Crystal; Symmetry; Theory; Remark; Result
C7H5F2NO; P21; r2SCAN+rVV10; -; "dE_g/dP -181 meV/GPa; theoretical hydrostatic deformation potential of the gap (dE_g/dlnV) 2.42 eV; theoretical V(∂E_g^dir/∂V) 1.94 eV; bulk modulus (K) 13.3 GPa"
MnSO4·H2O; C2/c; r2SCAN+U; -; "dE_g/dP 25.7 meV/GPa; theoretical hydrostatic deformation potential of the gap (dE_g/dlnV) -1.05 eV; theoretical V(∂E_g^dir/∂V) -1.25 eV; normalized volume derivative of the magnetic moment, (V/M)(dM/dV) 0.02; bulk modulus (K) 40.9 GPa"
C13H13CuN3O3; P21; r2SCAN+rVV10; -; "dE_g/dP -134 meV/GPa; theoretical hydrostatic deformation potential of the gap (dE_g/dlnV) 1.64 eV; theoretical V(∂E_g^dir/∂V) 1.85 eV; bulk modulus (K) 12.2 GPa"
BaAg2SnS4; I222; r²SCAN; -; "dE_g/dP -62.1 meV/GPa; theoretical hydrostatic deformation potential of the gap (dE_g/dlnV) 2.21 eV; theoretical V(∂E_g^dir/∂V) 2.00 eV; bulk modulus (K) 35.5 GPa"
ordered CuAlSe1.5S0.5; C2; r²SCAN; -; "dE_g/dP 68.8 meV/GPa; theoretical hydrostatic deformation potential of the gap (dE_g/dlnV) -5.21 eV; theoretical V(∂E_g^dir/∂V) -5.21 eV; bulk modulus (K) 75.7 GPa"
Ti3Au4Sn4; I-42m; r²SCAN; -; "dE_g/dP 6.8 meV/GPa; theoretical hydrostatic deformation potential of the gap (dE_g/dlnV) -0.72 eV; theoretical V(∂E_g^dir/∂V) -1.05 eV; bulk modulus (K) 106 GPa"
BiSF; Pnma; r2SCAN+rVV10; -; "dE_g/dP -13.7 meV/GPa; theoretical hydrostatic deformation potential of the gap (dE_g/dlnV) 0.61 eV; theoretical V(∂E_g^dir/∂V) 0.68 eV; bulk modulus (K) 44.8 GPa"
Li3FeO4; P2/c; r2SCAN+U; -; "dE_g/dP 12.6 meV/GPa; theoretical hydrostatic deformation potential of the gap (dE_g/dlnV) -1.29 eV; theoretical V(∂E_g^dir/∂V) -1.39 eV; normalized volume derivative of the magnetic moment, (V/M)(dM/dV) 0.35; bulk modulus (K) 103 GPa"
Co2Ta2O7; C2/m; r2SCAN+U; -; "dE_g/dP -32.1 meV/GPa; theoretical hydrostatic deformation potential of the gap (dE_g/dlnV) 2.89 eV; theoretical V(∂E_g^dir/∂V) 2.89 eV; normalized volume derivative of the magnetic moment, (V/M)(dM/dV) 0.03; bulk modulus (K) 90.1 GPa"
CsTmP4O12·6H2O; C2/c; r²SCAN; 4f levels left out; "dE_g/dP 119 meV/GPa; theoretical hydrostatic deformation potential of the gap (dE_g/dlnV) -3.47 eV; theoretical V(∂E_g^dir/∂V) -3.69 eV; bulk modulus (K) 29.2 GPa"
La2MgHfO6; R-3; r²SCAN; -; "dE_g/dP 6.0 meV/GPa; theoretical hydrostatic deformation potential of the gap (dE_g/dlnV) -0.91 eV; theoretical V(∂E_g^dir/∂V) -1.13 eV; bulk modulus (K) 151 GPa"
orthorhombic Rb2MoO4; Pnma; r²SCAN; -; "dE_g/dP 11.9 meV/GPa; theoretical hydrostatic deformation potential of the gap (dE_g/dlnV) -0.26 eV; theoretical V(∂E_g^dir/∂V) -0.26 eV; bulk modulus (K) 21.7 GPa"